| formula | space group | system | method | ionization potential [eV] |
|---|---|---|---|---|
| MgSiN2 | P3m1 | (11-20) surface, 9.3 Å film | PBE0@PBE | 6.03 |